DFT results

Compound  Symmetry  Case  Functional  Remark  Result
the reaction Al(acac)I2* → Al(acac)I* + I* on Al-terminated θ-CuAl2(001)  -  acac: acetylacetonate  harmonic transition-state theory on r2SCAN+rVV10//rev-vdW-DF2  the same calculation in rev-vdW-DF2 missed its lab check on barriers; the surface itself rearranges  log10 of the backward rate constant in site⁻¹ s⁻¹ at 300 °C and unit coverages 9.1
amorphous In-Ga oxide (In:Ga = 3:1)  -  H atom (neighbours In at 1.92 Å (which has 4 O), In at 2.02 Å (5 O); nearest O at 2.69 and 2.95 Å) at an O vacancy holding one H (charge +1; as H on metal; the missing O was bonded to 3 In and 1 Ga; nearest metals In at 2.1 Å, In at 2.4 Å, In at 2.5 Å, Ga at 3.2 Å and Ga at 3.4 Å)  DFT (r2SCAN)  such values missed their lab check, which had only other elements; a learned potential made the glass; includes a lasting rearrangement of the glass; the sign means little, as η is near 1  ²H QCC (C_Q) -0.031 MHz; ηQ 0.90
Ga vacancy near the interface of Al2O3 on GaN(0001)  -  3.4 Å into the GaN from interface 1, the Ga face, (0001), of GaN against Al2O3, at a site bonded to 4 N  DFT (r2SCAN)  one site in one model; a metastable level in HSE06; not converged with the cell's size; the same calculation in HSE06 missed its lab check  trap energy ET − EV for the -2/-3 transition, with respect to the GaN valence band 1.18 eV
α-scandium  -  -  r2SCAN+rVV10  -  ΔV/V relative to rev-vdW-DF2, relaxed cells 3.1 %
single gas-phase pair of neutral Ne and Br atoms  -  lowest electronic state found, positive if the Br end is positive  scalar-relativistic r2SCAN  -  dipole moment μ at an interatomic distance of 0.15 Å 0.31 D; dipole moment μ at an interatomic distance of 0.2 Å -0.03 D; dipole moment μ at an interatomic distance of 0.25 Å -0.88 D; dipole moment μ at an interatomic distance of 0.3 Å -0.52 D; dipole moment μ at an interatomic distance of 0.35 Å 0.11 D; dipole moment μ at an interatomic distance of 0.4 Å 0.57 D
zinc-blende SiC  -  Mn on C's site, charge +2, 3 unpaired electrons, Mn relaxed off the site, like an interstitial beside a vacancy, no free-carrier scattering, 1e20 defects/cm³  HSE06 (partly with r2SCAN force constants) + T-matrix and Boltzmann transport  the same calculation in r2SCAN missed its lab check on dopants that give free carriers; leaves out scattering by the defect's spin or reorientation; from a small supercell, whose images affect the defect strongly  average defect scattering rate of 2 THz phonons from mass contrast alone 0.17 ns⁻¹; average defect scattering rate of 3 THz phonons from mass contrast alone 1.0 ns⁻¹; average defect scattering rate of 4 THz phonons from mass contrast alone 4.4 ns⁻¹; average defect scattering rate of 6 THz phonons from mass contrast alone 56 ns⁻¹; average defect scattering rate of 8 THz phonons from mass contrast alone 120 ns⁻¹; average defect scattering rate of 12 THz phonons from mass contrast alone 44 ns⁻¹
Pt3Sb  I4/mmm  r2SCAN structure  LAK + Boltzmann transport with a constant relaxation time  the same calculation in r2SCAN missed its lab check on Hall coefficients for a constant mean free path; so anisotropic that a polycrystal's value can lie far from the mean  normal Hall coefficient at 295 K (low field along a, negative for n-type conduction) 22.6 ×10⁻¹⁰ m³/C; initial slope dρ_H/dB of the ordinary Hall resistivity at 295 K for B ∥ c (negative if electron-like) 14.3 ×10⁻¹⁰ m³/C; low-field ordinary Hall constant at 295 K, averaged over field directions (positive if hole-like) 19.8 ×10⁻¹⁰ m³/C
amorphous Si3N4 with 4.3 NH2 and 4.3 NH per nm²  -  etch step (*N)3Si(NH2) + H2O(g) → (*N)3Si(OH) + NH3(g) (H2O replacing NH2), at the Si that starts bonded to N at 1.72, N at 1.75, N at 1.77 and N at 1.77 Å, whose 1.72 Å bond breaks, 1.16 nm² cell  RPBE//r2SCAN+rVV10  r2SCAN+rVV10 missed its lab check on barriers; its edge-sharing tetrahedra may be unusually reactive; one patch of a glass that a learned potential made; one site of one small amorphous model; the surface is metastable, as it has a lower form  energy barrier from the adsorbed reactants to the transition state 1.65 eV; TS energy relative to isolated reactants 1.39 eV; Ea,rev (from adsorbed products) 1.98 eV
the Σ33 (225)[1-10] symmetric tilt grain boundary in bcc Ta  -  -  LAK + Landauer transport  the same calculation in r2SCAN missed its lab check; may depend on the cell's size  resistance-area product 0.755 fΩ m²; mean probability of electron backscattering at the interface 55.5 %; conductance per area from the Landauer formula 0.7354 ×10¹⁵ S/m²
reduced-density amorphous InGaZnO4 (ρ = 4.75 g cm⁻³)  -  O atom (bonded to 2 Ga and 1 Zn at 1.81 to 1.98 Å), defect-free, quenched sample 5  HSE06 on r2SCAN geometries  such values missed their lab check; a learned potential made the glass  oxygen-17 quadrupolar coupling C_Q 5.43 MHz
gas-phase abstraction Rh(acac)3 + H → Rh(CH3C(O)CHC(CH2)O)(acac)2 + H2  -  acac: acetylacetonate  transition-state theory with Eckart tunneling on r2SCAN-D4//ωB97X-D3(BJ)  not checked against measurements  common logarithm of the high-pressure limiting rate coefficient in cm³ molecule⁻¹ s⁻¹ at 100 °C -10.4; common logarithm of the high-pressure limiting rate coefficient in cm³ molecule⁻¹ s⁻¹ at 200 °C -10.3; common logarithm of the high-pressure limiting rate coefficient in cm³ molecule⁻¹ s⁻¹ at 300 °C -10.2; common logarithm of the high-pressure limiting rate coefficient in cm³ molecule⁻¹ s⁻¹ at 400 °C -10.2
pseudomorphic Pd/Fe(100)  -  1 monolayer  r2SCAN+rVV10  -  surface work function 4.65 eV; shortest distance between the first layer and substrate Fe atoms 2.55 Å; Bader charge per atom in the first layer -0.41 e; magnitude of the topmost atomic layer's Hirshfeld magnetic moment per atom (spin only) 0.39 μB; d-band centre of the outermost atomic layer, referenced to the Fermi energy -2.49 eV